First-principles data

compound & space group & theory & E$_{form}$ [eV per atom] \\
\hline
Ti$_2$MoSb & P4/mmm, no. 123 & LDA & -0.37 \\
Ta3WN4 & P-6m2 & r²SCAN & -1.05 \\
ordered WGe$_{0.5}$Si$_{0.5}$ & Fm$\bar{3}$m, no. 225 & r²SCAN & 0.38 \\
BaAg$_2$P$_2$ & I4/mmm, no. 139 & PET-OMAD-S (machine-learned potential) & -0.50 \\